Calculated properties

| Formula | Symmetry | Method | Result |
|---|---|---|---|
| tetragonal PdAu2Zn3 | P4/mmm | r²SCAN | ρ × λ (worst axis) 10.6 ×10⁻¹⁶ Ω m² |
| monoclinic C11H12F3NO2 | P21 | r2SCAN+rVV10 | energy above hull (E_hull) 241 meV/atom; E_coh 4.80 eV atom⁻¹; mass density 1.55 g/cm³ |
| trigonal Sr2Co3 | P-3m1 | r2SCAN+rVV10 | log-log slope of magnetic moment versus volume 0.44; K 37.1 GPa |
| trigonal SrEuZn2O2S2 | P3m1 | r²SCAN | elastic constant C11 121 GPa; elastic constant C12 53.5 GPa; elastic constant C13 50.3 GPa; elastic constant C33 90.2 GPa; elastic constant C44 33.1 GPa; elastic constant C14 -0.1 GPa |
| hexagonal Co3Ge | P63/mmc | r²SCAN | Bader volume averaged over Co sites 10.7 Å³; Bader volume averaged over Ge sites 13.0 Å³ |
| cubic Ba2LaBiO6 | Fm-3m | r2SCAN with spin–orbit coupling | spin-orbit-induced spin splitting in the valence band 0.00 meV; coefficient α of the SOC-induced valence-band spin splitting 0.00 eV Å; magnitude of the conduction-band spin splitting 0.00 meV; spin-splitting coefficient α for conduction electrons 0.00 eV Å |
| tetragonal Ca4YTe5 | I4/mmm | r2SCAN+rVV10 | colour parameter L* 50; CIELAB red-green coordinate a* 0.00; b* value -12; chroma in the CIE L*a*b* colour space 12 |
| tetragonal Sr3TiIrO7 | I4mm | r²SCAN | mean-field ordering temperature 442 K; θCW 442 K; magnon band width 792 meV |
| cubic RaTiO3 | Pm-3m | r²SCAN | m*_DOS (electrons) 3.2 m_0; NC (300 K) 1.4e+20 per cm³; gap to the next-higher conduction band 0.00 eV; effective mass (holes) 1.3 m_0; mh* (DOS) 2.4 m_0; NV (300 K) 9.5e+19 per cm³ |
| cubic BaCu3P3 | Pm-3n | r²SCAN | avg. Bader charge (Ba) 1.43 e; avg. Bader charge (Cu) 0.16 e; avg. Bader charge (P) -0.64 e |
| monoclinic LiCePu2S4 | P2/m | r²SCAN | partial DOS of Ce 5d states at EF per eV and Ce atom 0.25; partial DOS of Ce 4f states at EF per eV and Ce atom 0.25; partial DOS of Pu 6d states at EF per eV and Pu atom 0.17; partial DOS of Pu 5f states at EF per eV and Pu atom 1.34; partial DOS of S 3p states at EF per eV and S atom 0.044 |
| monoclinic C8H12Br2Se | C2/c | r2SCAN+rVV10 | m*_DOS (electrons) 1.8 m_0; NC (300 K) 6e+19 per cm³; gap to the next-higher conduction band 0.00 eV; effective mass (holes) 1.4 m_0; mh* (DOS) 1.3 m_0; NV (300 K) 3.7e+19 per cm³ |